Computed values

- ZrNiSi in No. 186, lattice fixed to that of TiNiSi: r2SCAN (remark: doubtful) electrical resistivity at 300 K 33 μΩ cm
- Na<sub>2</sub>InAsIBr<sub>5</sub> in No. 1: mBEEF hole effective mass m<sub>h</sub>* harmonically averaged over directions 0.362 mₑ
- Ag<sub>2</sub>ZnSnSe<sub>3</sub>S in No. 8: r2SCAN formation energy -0.4 eV per atom
- K<sub>4</sub>Ca<sub>2</sub>Cd<sub>2</sub>Bi<sub>3</sub>Sb in No. 42: HSE06 average distance from Bi to its 4 nearest neighbors 3.132 Å
- NaLuP<sub>2</sub>O<sub>6</sub> in No. 146: r2SCAN hole effective mass m<sub>h</sub>* harmonically averaged over directions 3.469 mₑ
- AgTlTe in No. 63: HSE06 calculated band gap 0.8 eV
- La<sub>2</sub>In<sub>3</sub>Sn in No. 8: HSE06 calculated band gap 0.0 eV
- La4Se3O in Pm-3m: PBEsol V/N 25 Å3/atom
- ScZr<sub>2</sub> in No. 139: vdW-DF2 (remark: without LO-TO splitting) ω<sub>max</sub>(Γ) 150 cm^-1
- TiCoAl in No. 107, [001] axis strained uniaxially by -0.5%: PBEsol basal-plane ρλ 12.15 10⁻¹⁶ Ω m², ρλ figure of merit for c-axis transport 13.02 10⁻¹⁶ Ω m², strain-induced change in total energy 0.163 meV atom⁻¹, axial stress under uniaxial loading (tensile positive) -0.527 GPa
- CrGa<sub>2</sub>S<sub>4</sub> in No. 164: rVV10 total magnetic moment per atom 0.5 μB/atom
- Sc2PdAg in Fm-3m: MACE-MPA-0 (machine-learned potential) isotropic shear modulus μ (Hill approximation) 29.04 GPa, Hill-averaged Young's modulus 77.85 GPa, C11 109.8 GPa, C12 67.08 GPa, C44 35.65 GPa, Poisson's ratio ν<sub>H</sub> in the Hill approximation 0.341
- Ba<sub>3</sub>CaTe<sub>4</sub> in No. 65, +1% (001) biaxial strain: LDA strain-induced change in total energy 1.463 meV atom⁻¹, mean in-plane normal stress in the tension-positive convention 0.659 GPa
- KBrF<sub>2</sub> in No. 194: HSE06 calculated band gap 4.3 eV
- Cu3AsSe4 in I-42m: LDA (remark: without LO-TO splitting) ω<sub>max</sub>(Γ) 234 cm^-1
- TaMo in No. 227: PBEsol formation energy -0.1 eV per atom
- Rb<sub>2</sub>SrSnTe<sub>4</sub> in No. 121: rev-vdW-DF2 calculated minimum direct energy gap 0.874 eV
- CsF<sub>2</sub> in No. 139, [110], [001] shear strain component = +3.6%: r2SCAN+SOC N(E) within ~0.2 eV of E<sub>F</sub> 0.562 states/eV per atom, mean magnitude of the group velocity on the Fermi surface 4.145 10⁵ m/s, strain-induced change in total energy 0.812 meV atom⁻¹, tangential stress 0.344 GPa
- Ge<sub>2</sub>Sn<sub>3</sub> in No. 160, under biaxial strain of +4.5% in the (0001) plane, other dimensions fixed: PET-OMAD-S (machine-learned potential) (remark: without LO-TO splitting) ω<sub>max</sub>(Γ) 203 cm^-1
- cubic spinel Zn<sub>2</sub>SiO<sub>4</sub>: r2SCAN+D3(BJ)-ATM formation energy -2.2 eV per atom [experiment: Zn2SiO4 (R-3): formation enthalpy = -1636.7 kJ/mol, or -2.4233 eV/atom (298 K)]
- CdHgZn<sub>2</sub>Se<sub>4</sub> in No. 111, lattice fixed to that of CdHgZn<sub>2</sub>S<sub>4</sub>: r2SCAN (remark: without LO-TO splitting) ω<sub>max</sub>(Γ) 263 cm^-1
- Ga<sub>4</sub>P<sub>2</sub>AsSb in No. 156: optB88-vdW lowest optical phonon frequency at Γ (imaginary shown as negative) 48.36 cm^-1
- In4GaP4Sb in Imm2, at 3 GPa: N12-SX calculated band gap 1.2 eV
- Pb6SiO8 in F-43m: MACE-MPA-0+D3(BJ) (machine-learned potential) bulk modulus B<sub>0</sub> 36 GPa